Calculated properties

* SnSi4C3Ge2 (space group R3m), at 1.5 GPa: DFT (PBE) D(E) averaged from about 0.2 eV below to about 0.2 eV above EF 0.151 states/eV per atom
* GdFeCoGe₂ (space group I4̄m2, No. 119): DFT (PBEsol) D(E) averaged from about 0.2 eV below to about 0.2 eV above EF 0.585 states/eV per atom, electron spin polarization in an energy window around EF -8.49 %, maximum local spin moment 6.802 μB
* CsCl-type cobalt aluminide: DFT (PBEsol) D(E) averaged from about 0.2 eV below to about 0.2 eV above EF 0.400 states/eV per atom, mean Fermi velocity ⟨vF⟩ 2.930 10⁵ m/s, isotropic shear modulus μ (Hill approximation) 119.8 GPa, Young's modulus E in the Hill approximation 298.6 GPa, elastic tensor component C11 304.6 GPa, elastic tensor component C12 141.2 GPa [experiment: Young's modulus = 294 GPa (B2)]
* rutile vanadium dioxide (space group P4₂/mnm, No. 136), +1.2% biaxial strain in the (001) plane: revTPSS D(E) averaged from about 0.2 eV below to about 0.2 eV above EF 0.491 states/eV per atom, electron spin polarization in an energy window around EF 99.57 %, maximum local spin moment 1.071 μB